Computed values

r2SCAN predicts that trigonal Nb3VC2P2 in P3m1 has a C11 of 384 GPa, a C12 of 119 GPa, a C13 of 170 GPa, a C33 of 412 GPa, a C44 of 198 GPa and a C14 of 7.9 GPa.

r2SCAN+U predicts that tetragonal Ra2Cu2Cm2Ti2O11 in P4/mmm has an average QTAIM atomic volume of Ra of 24.3 Å³, an average QTAIM atomic volume of Cu of 10.2 Å³, a Bader basin volume averaged over Cm sites of 16.3 Å³, an average QTAIM atomic volume of Ti of 6.6 Å³ and an average QTAIM atomic volume of O of 12.1 Å³.

r2SCAN gives tetragonal Y2HfPt9 in P4/mmm (remark: metallic, and in good metals electrons carry most of the heat) a B/G of 2.34, a longitudinal elastic wave velocity (vl) of 4.28 km/s, a S-wave velocity VS of 2.23 km/s, an average sound velocity of 2.50 km/s, a θ_Debye of 290 K and a theoretical minimum κL of 0.74 W m-1 K-1.

r2SCAN with spin–orbit coupling gives triclinic C28H30N4O4 in P-1 a valence-band spin splitting of 0.00 meV, a spin-splitting coefficient αVB of 0.00 eV Å, a magnitude of the conduction-band spin splitting of 0.00 meV and a coefficient α of the linear-in-k spin splitting in the conduction band of 0.00 eV Å.